DFT results

According to hybrid DFT (HSE06), hafnium-site rhodium (RhHf) in monoclinic hafnia (charge -2, spin 1/2, about C1 symmetry, nucleus: Hf with 7 O at 1.98 to 2.25 Å, 3.25 Å from the atom with the most spin) (remark: hardly checked against measurements for such a metal; the isotropic part lacks core polarization) has a ¹⁷⁷Hf Fermi contact hyperfine interaction of -3.30 MHz and an axial part (A∥ − A_iso)/2 of the ¹⁷⁷Hf hyperfine tensor of -0.17 MHz.
According to PBEsol on HSE06 geometries, Y on Hf's site next to a vacancy of O in HfSiO4 (I41/amd) (charge 0, spin 1/2, about Cs symmetry, nucleus: Hf with 7 O at 2.06 to 2.24 Å, 3.14 Å from the atom with the most spin) (remark: this charge is never the stable one; the isotropic part lacks core polarization) has a ¹⁷⁷Hf Fermi contact hyperfine interaction of -0.76 MHz and an axial part (A∥ − A_iso)/2 of the ¹⁷⁷Hf hyperfine tensor of 2.39 MHz.
At the r2SCAN on HSE06 geometries level, hafnium-site gallium paired with hafnium-site gallium (GaHf–GaHf) in ordered Hf0.5Zr0.5O2 (Pc) (polar orthorhombic phase, Hf and Zr in alternate (001) planes, charge -1, spin 1/2, about C1 symmetry, nucleus: Hf with 7 O at 2.04 to 2.31 Å, 3.6 Å from the atom with the most spin) (remark: this charge is never the stable one; the isotropic part lacks core polarization) shows a ¹⁷⁷Hf Fermi contact hyperfine interaction of -9.15 MHz and an axial part (A∥ − A_iso)/2 of the ¹⁷⁷Hf hyperfine tensor of 0.56 MHz.